1. La2Ru2Zn3 (C2/m): r²SCAN resistivity rise at 300 K 0.34 % per K, resistivity at 77 K 19 μΩ cm, resistivity of 8nm wire along best of three axes at 300 K 57 μΩ cm, current weighted mean free path at 300 K 2.9 nm, Drude lifetime at 300 K 7.1 fs, electronic thermal conductivity by Wiedemann Franz at 300 K 8.4 W/(m K)
2. AgCu7 (Pmmm, No. 47): r²SCAN resistivity rise at 300 K 0.36 % per K, resistivity at 77 K 0.32 μΩ cm, resistivity of 8nm wire along best of three axes at 300 K 8.5 μΩ cm, current weighted mean free path at 300 K 37 nm, Drude lifetime at 300 K 32 fs, electronic thermal conductivity by Wiedemann Franz at 300 K 350 W/(m K)
3. Tb3Cu4Si4 (Immm): r²SCAN resistivity rise at 300 K 0.37 % per K, resistivity at 77 K 3.1 μΩ cm, resistivity of 8nm wire along best of three axes at 300 K 32 μΩ cm, current weighted mean free path at 300 K 15 nm, Drude lifetime at 300 K 23 fs, electronic thermal conductivity by Wiedemann Franz at 300 K 35 W/(m K)
4. Hf5Sb3Zn (P6_3/mcm, No. 193): PBEsol with spin–orbit coupling resistivity rise at 300 K 0.35 % per K, resistivity at 77 K 13 μΩ cm, resistivity of 8nm wire along best of three axes at 300 K 65 μΩ cm, current weighted mean free path at 300 K 5.2 nm, Drude lifetime at 300 K 15 fs, electronic thermal conductivity by Wiedemann Franz at 300 K 11 W/(m K)
5. OScZr3 (Pm-3m, No. 221): r²SCAN resistivity rise at 300 K 0.37 % per K, resistivity at 77 K 7.8 μΩ cm, resistivity of 8nm wire along best of three axes at 300 K 61 μΩ cm, current weighted mean free path at 300 K 2.4 nm, Drude lifetime at 300 K 5.6 fs, electronic thermal conductivity by Wiedemann Franz at 300 K 15 W/(m K)
6. PSY2 (R-3m, No. 166): r²SCAN resistivity rise at 300 K 0.38 % per K, resistivity at 77 K 1.9 μΩ cm, resistivity of 8nm wire along best of three axes at 300 K 35 μΩ cm, current weighted mean free path at 300 K 11 nm, Drude lifetime at 300 K 12 fs, electronic thermal conductivity by Wiedemann Franz at 300 K 49 W/(m K)
7. Pd3Si (Pnma): r²SCAN resistivity rise at 300 K 0.36 % per K, resistivity at 77 K 4.2 μΩ cm, resistivity of 8nm wire along best of three axes at 300 K 48 μΩ cm, current weighted mean free path at 300 K 14 nm, Drude lifetime at 300 K 26 fs, electronic thermal conductivity by Wiedemann Franz at 300 K 30 W/(m K)
8. Ga2O6Ti7 (C2/m, No. 12): r²SCAN resistivity rise at 300 K 0.41 % per K, resistivity at 77 K 11 μΩ cm, resistivity of 8nm wire along best of three axes at 300 K 78 μΩ cm, current weighted mean free path at 300 K 3.2 nm, Drude lifetime at 300 K 12 fs, electronic thermal conductivity by Wiedemann Franz at 300 K 6.8 W/(m K)
9. Rh2Si (Pnma): r²SCAN resistivity rise at 300 K 0.37 % per K, resistivity at 77 K 7.9 μΩ cm, resistivity of 8nm wire along best of three axes at 300 K 53 μΩ cm, current weighted mean free path at 300 K 3.1 nm, Drude lifetime at 300 K 9.4 fs, electronic thermal conductivity by Wiedemann Franz at 300 K 14 W/(m K)
10. Ca6NOSn2 (Fm-3m, No. 225): PBEsol with spin–orbit coupling resistivity rise at 300 K 0.37 % per K, resistivity at 77 K 6.8 μΩ cm, resistivity of 8nm wire along best of three axes at 300 K 75 μΩ cm, current weighted mean free path at 300 K 7.7 nm, Drude lifetime at 300 K 17 fs, electronic thermal conductivity by Wiedemann Franz at 300 K 17 W/(m K)
11. CaCuNi (Imma, No. 74): r²SCAN resistivity rise at 300 K 0.36 % per K, resistivity at 77 K 2.5 μΩ cm, resistivity of 8nm wire along best of three axes at 300 K 34 μΩ cm, current weighted mean free path at 300 K 14 nm, Drude lifetime at 300 K 25 fs, electronic thermal conductivity by Wiedemann Franz at 300 K 49 W/(m K)
12. AsInPd5 (P4/mmm, No. 123): r²SCAN resistivity rise at 300 K 0.35 % per K, resistivity at 77 K 2.3 μΩ cm, resistivity of 8nm wire along best of three axes at 300 K 40 μΩ cm, current weighted mean free path at 300 K 29 nm, Drude lifetime at 300 K 36 fs, electronic thermal conductivity by Wiedemann Franz at 300 K 57 W/(m K)
13. Rh2TaZn (I4/mmm, No. 139): PBEsol with spin–orbit coupling resistivity rise at 300 K 0.36 % per K, resistivity at 77 K 2.2 μΩ cm, resistivity of 8nm wire along best of three axes at 300 K 7.9 μΩ cm, current weighted mean free path at 300 K 12 nm, Drude lifetime at 300 K 16 fs, electronic thermal conductivity by Wiedemann Franz at 300 K 59 W/(m K)
14. Ge6Rh4Y (I-42m, No. 121): r²SCAN resistivity rise at 300 K 0.35 % per K, resistivity at 77 K 12 μΩ cm, resistivity of 8nm wire along best of three axes at 300 K 57 μΩ cm, current weighted mean free path at 300 K 4.7 nm, Drude lifetime at 300 K 8.6 fs, electronic thermal conductivity by Wiedemann Franz at 300 K 11 W/(m K)
15. CaNb2Ru3 (P4/mmm, No. 123): r²SCAN resistivity rise at 300 K 0.37 % per K, resistivity at 77 K 4.7 μΩ cm, resistivity of 8nm wire along best of three axes at 300 K 60 μΩ cm, current weighted mean free path at 300 K 16 nm, Drude lifetime at 300 K 26 fs, electronic thermal conductivity by Wiedemann Franz at 300 K 22 W/(m K)
16. L12 ZrPt3 (Pm-3m): PBEsol with spin–orbit coupling resistivity rise at 300 K 0.36 % per K, resistivity at 77 K 2.0 μΩ cm, resistivity of 8nm wire along best of three axes at 300 K 45 μΩ cm, current weighted mean free path at 300 K 92 nm, Drude lifetime at 300 K 89 fs, electronic thermal conductivity by Wiedemann Franz at 300 K 62 W/(m K)
17. CuNb4Si (P4/mcc, No. 124): r²SCAN resistivity rise at 300 K 0.36 % per K, resistivity at 77 K 11 μΩ cm, resistivity of 8nm wire along best of three axes at 300 K 51 μΩ cm, current weighted mean free path at 300 K 2.2 nm, Drude lifetime at 300 K 6.5 fs, electronic thermal conductivity by Wiedemann Franz at 300 K 10 W/(m K)
18. 1T-CoTe2: r²SCAN resistivity rise at 300 K 0.35 % per K, resistivity at 77 K 4.9 μΩ cm, resistivity of 8nm wire along best of three axes at 300 K 36 μΩ cm, current weighted mean free path at 300 K 6.6 nm, Drude lifetime at 300 K 9.3 fs, electronic thermal conductivity by Wiedemann Franz at 300 K 27 W/(m K)
19. 4H-Cu (P6_3/mmc, No. 194): r²SCAN resistivity rise at 300 K 0.37 % per K, resistivity at 77 K 0.28 μΩ cm, resistivity of 8nm wire along best of three axes at 300 K 7.5 μΩ cm, current weighted mean free path at 300 K 36 nm, Drude lifetime at 300 K 31 fs, electronic thermal conductivity by Wiedemann Franz at 300 K 370 W/(m K)
20. Ti3B4 (Immm): r²SCAN resistivity rise at 300 K 0.50 % per K, resistivity at 77 K 0.44 μΩ cm, resistivity of 8nm wire along best of three axes at 300 K 16 μΩ cm, current weighted mean free path at 300 K 12 nm, Drude lifetime at 300 K 23 fs, electronic thermal conductivity by Wiedemann Franz at 300 K 56 W/(m K)
21. GeSc (I4_1/amd, No. 141): r²SCAN resistivity rise at 300 K 0.37 % per K, resistivity at 77 K 7.6 μΩ cm, resistivity of 8nm wire along best of three axes at 300 K 65 μΩ cm, current weighted mean free path at 300 K 3.5 nm, Drude lifetime at 300 K 9.6 fs, electronic thermal conductivity by Wiedemann Franz at 300 K 12 W/(m K)
22. Au2InPd5 (I4/mmm, No. 139): r²SCAN resistivity rise at 300 K 0.35 % per K, resistivity at 77 K 1.6 μΩ cm, resistivity of 8nm wire along best of three axes at 300 K 31 μΩ cm, current weighted mean free path at 300 K 27 nm, Drude lifetime at 300 K 32 fs, electronic thermal conductivity by Wiedemann Franz at 300 K 88 W/(m K)
23. N5Zr4 (C2/m, No. 12): r²SCAN resistivity rise at 300 K 0.46 % per K, resistivity at 77 K 6.9 μΩ cm, resistivity of 8nm wire along best of three axes at 300 K 69 μΩ cm, current weighted mean free path at 300 K 3.9 nm, Drude lifetime at 300 K 7.3 fs, electronic thermal conductivity by Wiedemann Franz at 300 K 8.3 W/(m K)
24. C3Ti4 (C2/m, No. 12): r²SCAN resistivity rise at 300 K 0.49 % per K, resistivity at 77 K 1.4 μΩ cm, resistivity of 8nm wire along best of three axes at 300 K 38 μΩ cm, current weighted mean free path at 300 K 7.0 nm, Drude lifetime at 300 K 16 fs, electronic thermal conductivity by Wiedemann Franz at 300 K 25 W/(m K)
25. Al4CoGe2Y2 (I4/mmm, No. 139): r²SCAN resistivity rise at 300 K 0.37 % per K, resistivity at 77 K 2.7 μΩ cm, resistivity of 8nm wire along best of three axes at 300 K 33 μΩ cm, current weighted mean free path at 300 K 15 nm, Drude lifetime at 300 K 25 fs, electronic thermal conductivity by Wiedemann Franz at 300 K 35 W/(m K)
26. PtRhZn2 (Fm-3m, No. 225): PBEsol with spin–orbit coupling resistivity rise at 300 K 0.35 % per K, resistivity at 77 K 0.64 μΩ cm, resistivity of 8nm wire along best of three axes at 300 K 22 μΩ cm, current weighted mean free path at 300 K 38 nm, Drude lifetime at 300 K 40 fs, electronic thermal conductivity by Wiedemann Franz at 300 K 200 W/(m K)
27. Au2Sc (I4/mmm, No. 139): r²SCAN resistivity rise at 300 K 0.35 % per K, resistivity at 77 K 1.9 μΩ cm, resistivity of 8nm wire along best of three axes at 300 K 24 μΩ cm, current weighted mean free path at 300 K 17 nm, Drude lifetime at 300 K 23 fs, electronic thermal conductivity by Wiedemann Franz at 300 K 73 W/(m K)
28. La3Te4 (I-43d, No. 220): PBEsol with spin–orbit coupling resistivity rise at 300 K 0.34 % per K, resistivity at 77 K 39 μΩ cm, resistivity of 8nm wire along best of three axes at 300 K 220 μΩ cm, current weighted mean free path at 300 K 1.7 nm, Drude lifetime at 300 K 6.0 fs, electronic thermal conductivity by Wiedemann Franz at 300 K 3.9 W/(m K)
29. cubic perovskite BaNbO3 (Pm-3m): r²SCAN resistivity rise at 300 K 0.50 % per K, resistivity at 77 K 0.51 μΩ cm, resistivity of 8nm wire along best of three axes at 300 K 21 μΩ cm, current weighted mean free path at 300 K 16 nm, Drude lifetime at 300 K 23 fs, electronic thermal conductivity by Wiedemann Franz at 300 K 74 W/(m K)
30. C2Nb2Zr (Immm, No. 71): r²SCAN resistivity rise at 300 K 0.44 % per K, resistivity at 77 K 1.7 μΩ cm, resistivity of 8nm wire along best of three axes at 300 K 21 μΩ cm, current weighted mean free path at 300 K 10 nm, Drude lifetime at 300 K 17 fs, electronic thermal conductivity by Wiedemann Franz at 300 K 42 W/(m K)
31. BaNi2Al9 (P6/mmm): r²SCAN resistivity rise at 300 K 0.38 % per K, resistivity at 77 K 3.4 μΩ cm, resistivity of 8nm wire along best of three axes at 300 K 36 μΩ cm, current weighted mean free path at 300 K 8.6 nm, Drude lifetime at 300 K 12 fs, electronic thermal conductivity by Wiedemann Franz at 300 K 29 W/(m K)
32. delta′-NNb: r²SCAN resistivity rise at 300 K 0.46 % per K, resistivity at 77 K 1.2 μΩ cm, resistivity of 8nm wire along best of three axes at 300 K 31 μΩ cm, current weighted mean free path at 300 K 16 nm, Drude lifetime at 300 K 29 fs, electronic thermal conductivity by Wiedemann Franz at 300 K 41 W/(m K)